Calculated properties

monoclinic BaP3 (space group P21/c), T = 600 K by r2SCAN+rVV10 -> phonon frequency below which 50% of the heat is carried 40 cm⁻¹, phonon frequency below which 90% of the heat is carried 95 cm⁻¹
rock-salt NaF (space group Fm-3m), at 300 K by DFT-r2SCAN -> phonon frequency below which 50% of the heat is carried 152 cm⁻¹, phonon frequency below which 90% of the heat is carried 237 cm⁻¹
monoclinic CdSnSbP (space group Cc), T = 600 K by r2SCAN+rVV10 -> phonon frequency below which 50% of the heat is carried 27 cm⁻¹, phonon frequency below which 90% of the heat is carried 74 cm⁻¹
Ba3Sr3Bi2N2 (space group P63/mmc), at 300 K by r2SCAN+rVV10 -> phonon frequency below which 50% of the heat is carried 41 cm⁻¹, phonon frequency below which 90% of the heat is carried 240 cm⁻¹
cubic La2ZnSe4 (space group Fd-3m), T = 300 K by r2SCAN+rVV10 -> phonon frequency below which 50% of the heat is carried 32 cm⁻¹, phonon frequency below which 90% of the heat is carried 83 cm⁻¹
orthorhombic CsSmZnTe3 (space group Cmcm), T = 300 K by r2SCAN+rVV10 -> phonon frequency below which 50% of the heat is carried 33 cm⁻¹, phonon frequency below which 90% of the heat is carried 84 cm⁻¹
monoclinic Al2Se3 (space group Cc), T = 600 K by r2SCAN+rVV10 -> phonon frequency below which 50% of the heat is carried 42 cm⁻¹, phonon frequency below which 90% of the heat is carried 103 cm⁻¹
monoclinic Na2Pr4O2Cl9 (space group P21/m), T = 300 K by DFT-r2SCAN -> phonon frequency below which 50% of the heat is carried 33 cm⁻¹, phonon frequency below which 90% of the heat is carried 411 cm⁻¹